crystal, space group, theory, remark, hole mass (harmonic mean over directions) [m_e]
cadmium orthogermanate (Cd2GeO4), "I4/mmm, No. 139", DFT (PBEsol), doubtful, 1.665